{"compound": "polar Pca2₁ ZrO₂ containing Gd on 6.25% of cation sites together with compensating O-site vacancies on 1.56% of O sites", "system": "(001) film at +2% biaxial strain, one quasi-random Zr30Gd2O63 cell", "method": "r²SCAN+rVV10", "V/N_cation [Å3]": 35.36, "mean polar displacement of the anions from their fluorite sites [Å]": 0.243, "mean biaxial stress (tension positive) [GPa]": 7.7}